| Crystal | Symmetry | System | Theory | Remark | Result |
|---|---|---|---|---|---|
| rhombohedral potassium niobium oxide | - | (11$\bar{2}$0)-plane biaxial strain: -3% | r2SCAN | doubtful | hole effective mass m$_h$* harmonically averaged over directions 1.497 m₀ |
| SrZn$_2$O$_3$ | Immm | - | PBEsol | - | hole effective mass m$_h$* harmonically averaged over directions 1.006 m₀; G$_{VRH}$ 56.98 GPa; Hill Young's modulus E$_H$ 149.2 GPa; Hill-averaged Poisson ratio 0.309; speed of sound (longitudinal, polycrystalline) 5.861 km/s |
| TiRhCoGe | R3m | (0001)-plane biaxial strain: +1.6% | PBEsol | doubtful | hole effective mass m$_h$* harmonically averaged over directions 0.473 m₀ |
| C$_9$H$_7$N$_5$ | P$\bar{1}$ | at a pressure of 1.5 GPa | r2SCAN+D3(BJ) | doubtful | hole effective mass m$_h$* harmonically averaged over directions 3.289 m₀ |